According to r²SCAN+rVV10, rhombohedral cesium copper phosphide Cs₄CuP₂ in R-3m has a formation energy of -0.38 eV per atom.
At the r²SCAN+rVV10 level, hexagonal Ca₂Sn₃Bi₃ intermetallic in P-62m shows a formation energy of -0.37 eV per atom.
At the r2SCAN level, monoclinic LaFeGa intermetallic in C2/m shows a formation energy of -0.28 eV per atom.
At the r²SCAN+U level, monoclinic thallium copper zirconium fluoride TlCu₂ZrF₈ in C2/m shows a formation energy of -2.62 eV per atom.
At the r²SCAN+rVV10 level, Y4Sb2PTe in P2/m shows a formation energy of -1.56 eV per atom.
According to r²SCAN+rVV10, monoclinic C₂H₈Cl₃CuN in C2/c has a formation energy of -0.47 eV per atom.
According to r2SCAN, orthorhombic scandium rhodium oxide Sc₃RhO in Cmcm has a formation energy of -1.71 eV per atom.
At the r²SCAN+rVV10 level, triclinic C₃₄H₃₁NO₂ in P1 shows a formation energy of -0.07 eV per atom.
According to r2SCAN, Rb3CaV2O8 in C2/m has a formation energy of -2.51 eV per atom.
At the r2SCAN level, LiCe2ScS5 in Cmc21 shows a formation energy of -2.19 eV per atom.
At the r²SCAN+U level, trigonal calcium indium uranium chloride CaInUCl₆ in P-31c shows a formation energy of -2.10 eV per atom.
At the r2SCAN level, tetragonal lanthanum scandium gallium oxide La₂Sc₂Ga₂O in I4/mmm shows a formation energy of -1.44 eV per atom.